{"formula": "In₃Pt₄Ba₂", "sg": "Cmce", "xc": "r²SCAN", "electrons per atom (filled shells, In 5p)": 2.2, "band centre from the Fermi level (filled shells, In 5p) [eV]": -3.19}
{"formula": "AlGa₂Ti", "sg": "I4̄m2", "xc": "r²SCAN", "electrons per atom (filled shells, Al 3p)": 2.1, "band centre from the Fermi level (filled shells, Al 3p) [eV]": -3.92}
{"formula": "Th₂Ge", "sg": "I4/mcm", "xc": "r²SCAN", "electrons per atom (filled shells, Ge 4p)": 2.7, "band centre from the Fermi level (filled shells, Ge 4p) [eV]": -2.29}
{"formula": "C9H10N4O", "sg": "P-1", "xc": "r²SCAN+rVV10", "electrons per atom (filled shells, C 2p)": 2.6, "band centre from the valence band top (filled shells, C 2p) [eV]": -5.35, "electrons per atom (filled shells, H 1s)": 0.6, "band centre from the valence band top (filled shells, H 1s) [eV]": -6.55, "electrons per atom (filled shells, O 2p)": 4.2, "band centre from the valence band top (filled shells, O 2p) [eV]": -4.86}
{"formula": "ScGaAl", "sg": "Pnma", "xc": "r²SCAN", "electrons per atom (filled shells, Sc 3d)": 1.9, "band centre from the Fermi level (filled shells, Sc 3d) [eV]": -1.65, "electrons per atom (filled shells, Ga 4s)": 1.1, "band centre from the Fermi level (filled shells, Ga 4s) [eV]": -7.04, "electrons per atom (filled shells, Ga 4p)": 2.6, "band centre from the Fermi level (filled shells, Ga 4p) [eV]": -3.08}
{"formula": "C₂₂H₁₂S₂", "sg": "P2₁", "xc": "r²SCAN+rVV10", "electrons per atom (filled shells, C 2p)": 3.1, "electrons per atom (filled shells, H 1s)": 0.7, "band centre from the valence band top (filled shells, H 1s) [eV]": -6.71, "electrons per atom (filled shells, S 3p)": 3.9, "band centre from the valence band top (filled shells, S 3p) [eV]": -4.41}
{"formula": "Sc2ZnAl", "sg": "Fm-3m", "xc": "r²SCAN", "electrons per atom (filled shells, Sc 3d)": 2.0, "band centre from the Fermi level (filled shells, Sc 3d) [eV]": -1.62, "electrons per atom (filled shells, Zn 3d)": 9.9, "band centre from the Fermi level (filled shells, Zn 3d) [eV]": -7.30, "electrons per atom (filled shells, Al 3p)": 2.9, "band centre from the Fermi level (filled shells, Al 3p) [eV]": -2.19}
{"formula": "Pd4Zn3", "sg": "R-3", "xc": "r²SCAN", "electrons per atom (filled shells, Pd 4d)": 9.6, "band centre from the Fermi level (filled shells, Pd 4d) [eV]": -3.16, "electrons per atom (filled shells, Zn 3d)": 10, "band centre from the Fermi level (filled shells, Zn 3d) [eV]": -7.44}
{"formula": "C₁₀H₉NO₅S", "sg": "P1̄", "xc": "r²SCAN+rVV10", "electrons per atom (filled shells, N 2p)": 3.7, "band centre from the valence band top (filled shells, N 2p) [eV]": -5.06, "electrons per atom (filled shells, S 3p)": 1.7, "band centre from the valence band top (filled shells, S 3p) [eV]": -7.11}
{"formula": "In₄BiAgS₈", "sg": "R3m", "xc": "r²SCAN", "electrons per atom (filled shells, Ag 4d)": 9.8, "band centre from the valence band top (filled shells, Ag 4d) [eV]": -2.83, "electrons per atom (filled shells, Bi 6s)": 2.0, "band centre from the valence band top (filled shells, Bi 6s) [eV]": -9.52, "electrons per atom (filled shells, Bi 6p)": 2.1, "electrons per atom (filled shells, In 5s)": 0.9}
{"formula": "Au₂AgCa₂", "sg": "P4/mbm", "xc": "r²SCAN", "electrons per atom (filled shells, Ag 4d)": 9.9, "band centre from the Fermi level (filled shells, Ag 4d) [eV]": -4.54, "electrons per atom (filled shells, Au 5d)": 9.8, "band centre from the Fermi level (filled shells, Au 5d) [eV]": -4.88}
{"formula": "MnGdTeO₆", "sg": "C2/c", "xc": "r²SCAN+U", "electrons per atom (filled shells, Gd 5d)": 1.0, "band centre from the valence band top (filled shells, Gd 5d) [eV]": -4.30, "electrons per atom (filled shells, Gd 4f)": 7.1, "band centre from the valence band top (filled shells, Gd 4f) [eV]": -3.89, "electrons per atom (filled shells, Mn 3d)": 4.9, "band centre from the valence band top (filled shells, Mn 3d) [eV]": -3.96}
{"formula": "Al₄AgYGe₂", "sg": "R3̄m", "xc": "r²SCAN", "electrons per atom (filled shells, Ge 4s)": 1.3, "band centre from the Fermi level (filled shells, Ge 4s) [eV]": -9.53, "electrons per atom (filled shells, Ge 4p)": 3.2, "band centre from the Fermi level (filled shells, Ge 4p) [eV]": -3.51}
{"formula": "ZrMn3B2", "sg": "P6/mmm", "xc": "r²SCAN", "electrons per atom (filled shells, Zr 4d)": 3.0, "band centre from the Fermi level (filled shells, Zr 4d) [eV]": -2.38, "electrons per atom (filled shells, Mn 3d)": 5.8, "band centre from the Fermi level (filled shells, Mn 3d) [eV]": -2.36, "electrons per atom (filled shells, B 2p)": 2.7, "band centre from the Fermi level (filled shells, B 2p) [eV]": -3.55}
{"formula": "Os₂NbTa₃", "sg": "Cmmm", "xc": "r²SCAN", "electrons per atom (filled shells, Ta 5d)": 3.9, "band centre from the Fermi level (filled shells, Ta 5d) [eV]": -3.18, "electrons per atom (filled shells, Nb 4d)": 4.5, "band centre from the Fermi level (filled shells, Nb 4d) [eV]": -2.27, "electrons per atom (filled shells, Os 5d)": 6.9, "band centre from the Fermi level (filled shells, Os 5d) [eV]": -3.69}
{"formula": "Sn₅Ru₃Y₂", "sg": "Ibam", "xc": "r²SCAN", "electrons per atom (filled shells, Y 4d)": 2.0, "band centre from the Fermi level (filled shells, Y 4d) [eV]": -2.48, "electrons per atom (filled shells, Ru 4d)": 7.6, "band centre from the Fermi level (filled shells, Ru 4d) [eV]": -2.17, "electrons per atom (filled shells, Sn 5s)": 1.3, "band centre from the Fermi level (filled shells, Sn 5s) [eV]": -7.96}